{"compound": "CaGa2S4", "space_group": "Fddd", "method": "DFT-r2SCAN", "electron density of states mass [m_e]": 1.2, "effective density of conduction states at 300 K [per cm³]": 3.2e+19, "distance to the next conduction band [eV]": 0.16, "hole mass [m_e]": 0.97, "hole density of states mass [m_e]": 1.7, "effective density of valence states at 300 K [per cm³]": 5.7e+19}